Simulation summary

| formula | symmetry | functional | static dielectric constant |
|---|---|---|---|
| ordered Mg₀.₅Cd₀.₂₅Zn₀.₂₅O | R3̄m | PBEsol | 16.3 |